crystal	case	method	remark	result
vitreous SiO2	reaction Si-O + HBr → Si-Br + H-O of one molecule with one Si-O bond, lowest value found among bonds of this type	r2SCAN on r2SCAN+rVV10 geometries	the same calculation in r2SCAN+rVV10 missed its lab check on reaction energies; a learned potential made the glass	reaction energy (from the free gas and the empty glass, negative if favourable) -0.01 eV
clean TiN(100)	reaction Hf(MeCp)2Me(OMe) → Hf(MeCp)2Me* + OMe* (Hf(MeCp)2Me(OMe) = methoxo(methyl)bis(methylcyclopentadienyl)hafnium), cell footprint 1.16 nm²	optB88-vdW//r2SCAN+rVV10	r2SCAN+rVV10 missed its lab check on barriers	activation barrier (from the adsorbed state) 1.00 eV; transition-state energy (relative to the separated reactants) -0.34 eV
freestanding (100) film of orthorhombic TiO2 (brookite, space group Pbca) with a thickness of 6 cation layers	Miller indices referred to a 9.2 × 5.4 × 5.1 Å cell, 1 HCl adsorbed per 28 Å² surface cell on each side	HSE06 on r2SCAN+rVV10 geometries	not checked against measurements; sensitive to the arrangement of H; the k-mesh can miss a band edge	electron affinity (from the bulk band edge, mean of both faces) 5.42 eV
Mo(110)-(2×1) with 0.5 ML of O in threefold hollow sites	Cl atom (bonded to Ti, and to Mo of the surface) of intact adsorbed TiCl4, adsorbed at an areal density of 0.89/nm²	RPBE ΔSCF on r2SCAN+rVV10 geometries	not checked against measurements; partly dissociated, with a bond stretched by over 18%; at best metastable, as a reacted form is lower	core-level Cl 2p3/2 binding-energy shift (relative to Cl bonded to Ti in gaseous TiCl4, after adding the adsorbate-free surface's work function) -2.18 eV
hydroxylated m-HfO2(-111) with terminal and bridging OH coverages of 2.3 and 2.3 nm⁻²	surface Hf atom (bonded to 6 O, and to O of the adsorbate; 1.9 Å below the adsorbate-free surface's top heavy atom; one of 2 alike) beside intact adsorbed tricarbonyl(2,3-dimethylbutadiene)ruthenium, adsorbed at an areal density of 0.76/nm²	r2SCAN ΔSCF on r2SCAN+rVV10 geometries	its lab check passed, but had no case like this; its calibration, in a metal, may not carry over; less sure for a transition metal in a compound	core-level Hf 4f7/2 binding energy (from the vacuum level of the adsorbate-free surface, calibrated to one measured line) 21.48 eV
amorphous-phase Ga2O3	O atom (bonded to 3 Ga; 3.72 Å from the defect) at an O vacancy (charge +2; the missing O was bonded to 3 Ga; nearest metals Ga at 2.4 Å, Ga at 2.4 Å, Ga at 3.0 Å, Ga at 3.2 Å and Ga at 3.5 Å)	HSE06 on r2SCAN geometries	such values missed their lab check; a learned potential made the glass; includes a lasting rearrangement of the glass	quadrupole coupling C_Q of ¹⁷O 5.51 MHz
gas-phase dissociative electron attachment e⁻ + SiMe(NHMe) → SiMe⁻ + NHMe	-	B2GP-PLYP-D3(BJ)//ωB97X-D3(BJ)	not checked against measurements	thermochemical threshold energy at 0 K 3.53 eV
amorphous Al2O3 with 7.2 OH/nm²	reaction GeH4 → GeH3* + H* (with the H going to the surface's O), cell footprint 1.11 nm²	optB88-vdW//r2SCAN+rVV10	not checked against measurements; one patch of a glass that a learned potential made; the slab has a lower form	reaction energy (from the separated reactants to the adsorbed products, with the surface annealed) 0.12 eV